S at a substitutional site next to B at a substitutional site in carbon (Fd-3m) (ground-state structure at each charge state q) was studied in hybrid DFT (HSE06), where its transition level above valence band (0/-1) equals 4.81 eV, its pressure coefficient of the transition level's height above the valence band (0/-1) equals 5 meV/GPa and its pressure coefficient of the transition level's depth below the conduction band (0/-1) equals 1 meV/GPa. Within r2SCAN with HSE06 band edges + a hydrogenic model with r2SCAN's band mass, a substitutional C impurity at the As site in InAl3As4 (P-43m) (ordered alloy) (remark: this method missed its lab check) is found to have a transition level above valence band (0/-1) of 0.09 eV and a transition level below conduction band (0/-1) of 2.06 eV.